Calculated properties

crystal & case & method & remark & result \\
\hline
gas-phase reaction PtF$_6$ + HI → PtF$_5$I + HF & - & CCSD(T)//ωB97X-D3(BJ) & the same calculation in ωB97M-V missed its lab check on activation energies; one step's saddle wasn't found in DFT; strong spin-orbit coupling is left out; its basis overbinds saddles with such heavy atoms, so the barrier is probably too low & TS enthalpy at 298 K vs. separated reactants (triplet path, step 2 of 2) -167.9 kJ mol⁻¹ \\
the gas-phase ligand exchange TaBr5 + BCl3 → TaBr4Cl + BBrCl2 & - & r2SCAN-D4//ωB97X-D3(BJ) & not checked against measurements & singlet TS enthalpy at 298 K with respect to the isolated reactants (step 1 of 2) 7.5 kJ mol⁻¹ \\
oxidative addition reaction RuCl2(CO)2 + CH4 → RuH(CH3)Cl2(CO)2 in the gas phase & - & r2SCAN-D4//ωB97X-D3(BJ) & the same calculation in ωB97M-V missed its lab check on activation energies; a lower saddle may exist & singlet TS enthalpy at 298 K with respect to the isolated reactants (step 2 of 2) 116.3 kJ mol⁻¹ \\
gas-phase protolysis Co(EtCp)2 + HCl → Co(EtCp)Cl + EtCpH & EtCpH: 1-ethylcyclopentadiene & PBE0-D3(BJ)//ωB97X-D3(BJ) & the same calculation in ωB97M-V missed its lab check on activation energies; DFT didn't confirm the whole path & transition-state enthalpy at 298 K relative to the separated reactants, doublet path, step 2 of 2 66.8 kJ mol⁻¹ \\
gas-phase oxygen transfer Ir(EtCp)(CO) + N2O → IrO(EtCp)(CO) + N2 & - & PBE0-D3(BJ)//ωB97X-D3(BJ) & the same calculation in ωB97M-V missed its lab check on activation energies; strong spin-orbit coupling is left out; a far lower saddle may exist & singlet TS enthalpy at 298 K with respect to the isolated reactants (step 2 of 2) -18.0 kJ mol⁻¹ \\
the gas-phase protolysis Ir(CH3O)F5 + CH3OH → Ir(CH3O)2F4 + HF & - & ωB97M-V//ωB97X-D3(BJ) & this method missed its lab check on activation energies; one step's saddle wasn't found in DFT; strong spin-orbit coupling is left out & H(TS) − H(separated reactants) at 298 K, quartet path, step 2 of 2 52.1 kJ mol⁻¹ \\
reaction of Pt(acac)2 with SiCl$_4$ in the gas phase to give Pt(acac)Cl and SiCl$_3$OC(CH$_3$)(CHC(CH$_3$)(O)) & acac: acetylacetonate & PW6B95-D3(BJ)//ωB97X-D3(BJ) & not checked against measurements & singlet TS enthalpy at 298 K with respect to the isolated reactants (step 2 of 2) 68.3 kJ mol⁻¹ \\
the gas-phase ligand exchange TiCpCl3 + Al(CH3)3 → Ti(CH3)Cl3 + Al(CH3)2Cp & - & ωB97M-V//ωB97X-D3(BJ) & not checked against measurements; a lower saddle may exist & singlet TS enthalpy at 298 K with respect to the isolated reactants (step 2 of 2) 110.0 kJ mol⁻¹ \\
the gas-phase ligand exchange MoCp2Cl2 + AlH3 → MoHCpCl2 + AlH2Cp & - & r2SCAN-D4//ωB97X-D3(BJ) & not checked against measurements; a lower saddle may exist & TS enthalpy at 298 K vs. separated reactants (triplet path, step 2 of 2) -22.9 kJ mol⁻¹ \\
exchange reaction Pt(CH$_2$CHCH$_2$)$_2$(g) + AlH$_3$(g) → PtH(CH$_2$CHCH$_2$)(g) + AlH$_2$(CH$_2$CHCH$_2$)(g) & - & r2SCAN-D4//ωB97X-D3(BJ) & not checked against measurements; a lower saddle may exist & singlet TS enthalpy at 298 K with respect to the isolated reactants (step 1 of 2) -65.4 kJ mol⁻¹ \\
gas-phase reaction of Pt(CH$_3$)$_2$(cod) with Si$_2$Cl$_6$ giving Pt(SiCl$_3$)(CH$_3$)(cod) and SiCl$_3$CH$_3$ & cod: 1,5-cyclooctadiene & ωB97M-V//ωB97X-D3(BJ) & not checked against measurements; part of the path wasn't followed, so the barrier may be higher & singlet TS enthalpy at 298 K with respect to the isolated reactants (step 2 of 2) -44.2 kJ mol⁻¹ \\
bimolecular gas-phase addition step HCOOH + WO$_2$Cl$_2$ → WO(HCOO)(OH)Cl$_2$ & - & PW6B95-D3(BJ)//ωB97X-D3(BJ) & not checked against measurements; part of the path wasn't followed, so the barrier may be higher & singlet TS enthalpy at 298 K with respect to the isolated reactants (step 1 of 2) -33.1 kJ mol⁻¹ \\
the gas-phase oxygen transfer CuI + N2O → CuOI + N2 & - & CCSD(T)//ωB97X-D3(BJ) & the same calculation in ωB97M-V missed its lab check on activation energies; a large T1 diagnostic; a far lower saddle may exist; its basis overbinds saddles with such heavy atoms, so the barrier is probably too low & TS enthalpy at 298 K vs. separated reactants (triplet path, step 2 of 2) 142.3 kJ mol⁻¹ \\
Ta(N(CH$_3$)$_2$)5 + SiH$_2$Cl$_2$ → TaH(N(CH$_3$)$_2$)4 + SiHCl$_2$N(CH$_3$)$_2$ (gas phase) & - & PBE0-D3(BJ)//ωB97X-D3(BJ) & not checked against measurements & singlet TS enthalpy at 298 K with respect to the isolated reactants (step 2 of 2) -2.7 kJ mol⁻¹ \\
the gas-phase ligand exchange HfF4 + SiCl4 → HfClF3 + SiCl3F & - & ωB97M-V//ωB97X-D3(BJ) & not checked against measurements; part of the path wasn't followed, so the barrier may be higher & 298 K enthalpy of the transition structure on the singlet PES relative to infinitely separated reactants 39.0 kJ mol⁻¹ \\
exchange reaction HfI$_4$(g) + BCl$_3$(g) → HfClI$_3$(g) + BCl$_2$I(g) & - & ωB97M-V//ωB97X-D3(BJ) & not checked against measurements & singlet TS enthalpy at 298 K with respect to the isolated reactants (step 1 of 2) 14.6 kJ mol⁻¹ \\
the gas-phase ligand exchange Rh(Me-amd)(CO)2 + SiH3N(CH3)2 → Rh(N(CH3)2)(CO)2 + SiH3N(C(CH3)(NCH3))(CH3) & Me-amd: N,N'-dimethylacetamidinate & r2SCAN-D4//ωB97X-D3(BJ) & not checked against measurements & singlet TS enthalpy at 298 K with respect to the isolated reactants (step 1 of 2) 10.0 kJ mol⁻¹ \\
the gas-phase ligand exchange NbI5 + Al(C2H5)3 → Nb(C2H5)I4 + Al(C2H5)2I & - & PBE0-D3(BJ)//ωB97X-D3(BJ) & not checked against measurements; one step's saddle wasn't found in DFT & singlet TS enthalpy at 298 K with respect to the isolated reactants (step 1 of 2) -30.1 kJ mol⁻¹ \\
metathesis reaction Si(OCH$_3$)$_4$(g) + SiH$_3$N(CH$_3$)$_2$(g) → Si(N(CH$_3$)$_2$)(OCH$_3$)$_3$(g) + SiH$_3$OCH$_3$(g) & - & PW6B95-D3(BJ)//ωB97X-D3(BJ) & not checked against measurements & singlet TS enthalpy at 298 K with respect to the isolated reactants (step 2 of 2) 24.7 kJ mol⁻¹ \\
gas-phase reaction Si(CH3)2(N(CH3)2)2 + Si(NH2)(OSiH3)3 → Si(CH3)2(NH2)(N(CH3)2) + Si(OSiH3)3(N(CH3)2) & second reactant: a molecular model of an amino group on oxide; surface modeled: silicon oxynitride & PW6B95-D3(BJ)//ωB97X-D3(BJ) & not checked against measurements; part of the path wasn't followed, so the barrier may be higher & 298 K enthalpy of the transition structure on the singlet PES relative to infinitely separated reactants 84.2 kJ mol⁻¹ \\
the gas-phase ligand exchange Sc(acac)3 + BH3 → ScH(acac)2 + BH2OC(CH3)(CHC(CH3)(O)) & acac: acetylacetonate & PBE0-D3(BJ)//ωB97X-D3(BJ) & not checked against measurements & singlet TS enthalpy at 298 K with respect to the isolated reactants (step 2 of 2) 88.0 kJ mol⁻¹ \\
the gas-phase ligand exchange SnH2Cl2 + AlH3 → SnH3Cl + AlH2Cl & - & CCSD(T)//ωB97X-D3(BJ) & not checked against measurements; part of the path wasn't followed, so the barrier may be higher; its basis overbinds saddles with such heavy atoms, so the barrier is probably too low & 298 K enthalpy of the transition structure on the singlet PES relative to infinitely separated reactants -50.6 kJ mol⁻¹ \\
gas-phase protolysis Ru(C2H5)Cp(CO)2 + HBr → RuCpBr(CO)2 + C2H6 & - & r2SCAN-D4//ωB97X-D3(BJ) & the same calculation in ωB97M-V missed its lab check on activation energies & singlet TS enthalpy at 298 K with respect to the isolated reactants (step 2 of 2) 40.6 kJ mol⁻¹ \\
gas-phase silylation Rh(Me-amd)(CO)2 + Si2H6 → Rh(SiH3)(CO)2 + SiH3N(C(CH3)(NCH3))(CH3) & Me-amd: N,N'-dimethylacetamidinate & PW6B95-D3(BJ)//ωB97X-D3(BJ) & not checked against measurements & singlet TS enthalpy at 298 K with respect to the isolated reactants (step 2 of 2) -14.1 kJ mol⁻¹ \\
protolysis reaction TaI5(g) + (CH3)2NNH2(g) → Ta(CH3N(CH3)NH)I4(g) + HI(g) & - & PBE0-D3(BJ)//ωB97X-D3(BJ) & the same calculation in ωB97M-V missed its lab check on activation energies & singlet TS enthalpy at 298 K with respect to the isolated reactants (step 1 of 2) -12.9 kJ mol⁻¹ \\
gas-phase oxidative addition Rh(EtCp) + H2S → RhH(EtCp)(SH) & - & PW6B95-D3(BJ)//ωB97X-D3(BJ) & the same calculation in ωB97M-V missed its lab check on activation energies & TS enthalpy at 298 K vs. separated reactants (triplet path, step 2 of 2) -90.0 kJ mol⁻¹ \\